First-principles data

crystal & system & method & remark & result \\
\hline
formation of Ir(CO)4 and H2O from IrH(CO)4 and OH via gas-phase abstraction & - & r²SCAN-D4//ωB97X-D3(BJ) & the same calculation in ωB97M-V missed its lab check on transition metals' reaction enthalpies; strong spin-orbit coupling is left out & heat of reaction ΔH at 298 K -185.3 kJ/mol \\
gas-phase reaction GeBr4 + H2S → GeBr3(SH) + HBr & - & PBE0-D3(BJ) & not checked against measurements & heat of reaction at 298 K (ΔH, negative if exothermic) 22.0 kJ/mol; ΔS_rxn at 298 K and 1 bar 18 J/(mol K) \\
gas-phase reaction ZrEt4 + H2O → ZrEt3(OH) + C2H6 & - & ωB97M(2)//PBE0-D3(BJ) & not checked against measurements & heat of reaction at 298 K (ΔH, negative if exothermic) -202.4 kJ/mol \\
gas-phase reaction Sc(acac)3 → Sc(CH3C(O)CHCO)(acac)2 + CH3 & acac: acetylacetonate & ωB97M-V//PBE0-D3(BJ) & not checked against measurements & ΔH_rxn at 298 K 387.5 kJ/mol \\
gas-phase reaction MoO2Br2 + SiH3NHSiH3 → MoO(N(SiH3)2)(OH)Br2 & second reactant: a molecular model of an imide bridge; surface modeled: silicon nitride & PBE0-D3(BJ)//ωB97X-D3(BJ) & not checked against measurements & heat of reaction ΔH at 298 K 1.0 kJ/mol \\
gas-phase reaction Ir(MeCp)(cod) → Ir(MeCp) + cod & cod: 1,5-cyclooctadiene & rev-vdW-DF2//PBE0-D3(BJ) & not checked against measurements & ΔH_rxn at 298 K 494.9 kJ/mol \\
gas-phase reaction SeEt2 + H2O → SeEt(OH) + C2H6 & - & ωB97M-V//PBE0-D3(BJ) & not checked against measurements & heat of reaction at 298 K (ΔH, negative if exothermic) 56.3 kJ/mol; reaction Gibbs free energy at 298 K and 1 bar 53 kJ/mol; reaction Gibbs free energy at 500 K and 1 bar 50 kJ/mol; reaction Gibbs free energy at 700 K and 1 bar 48 kJ/mol \\
the gas-phase reaction Hf(MeCp)2(CH3)2 + Si(NH2)4 → Hf(MeCp)2(CH3)(NH2) + Si(CH3)(NH2)3 & second reactant: a molecular model of an amino group; surface modeled: silicon nitride & PW6B95-D3(BJ)//ωB97X-D3(BJ) & not checked against measurements & heat of reaction ΔH at 298 K -33.3 kJ/mol \\
the gas-phase reaction As(OEt)3 → As(OH)(OEt)2 + C2H4 & - & PBE0-D3(BJ) & not checked against measurements & heat of reaction at 298 K (ΔH, negative if exothermic) 65.3 kJ/mol; ΔS_rxn at 298 K and 1 bar 164 J/(mol K) \\
gas-phase ligand-exchange reaction RuCl4 + SiH3N(CH3)2 → Ru(N(CH3)2)Cl3 + SiH3Cl & - & ωB97M-V//ωB97X-D3(BJ) & not checked against measurements; a ground state's spin is unsure & heat of reaction ΔH at 298 K -84.8 kJ/mol; Gibbs free energy of reaction at 100 °C and 1 bar -83.6 kJ/mol; Gibbs free energy of reaction at 200 °C and 1 bar -83.4 kJ/mol; Gibbs free energy of reaction at 300 °C and 1 bar -83.3 kJ/mol; Gibbs free energy of reaction at 400 °C and 1 bar -83.2 kJ/mol \\
gas-phase reaction of Pt(CH3)2(CO) with H2 giving the oxidative-addition product PtH2(CH3)2(CO) & - & PBE0-D3(BJ)//ωB97X-D3(BJ) & the same calculation in ωB97M-V missed its lab check on transition metals' reaction enthalpies; a species has a lower, rearranged form; strong spin-orbit coupling is left out; a species is a high-lying triplet, not what would really form & heat of reaction ΔH at 298 K 170.7 kJ/mol \\
the gas-phase reaction SiH2(NEt2)2 + HF → SiHF(NEt2)2 + H2 & - & ωB97M(2)//PBE0-D3(BJ) & - & heat of reaction at 298 K (ΔH, negative if exothermic) -148.7 kJ/mol \\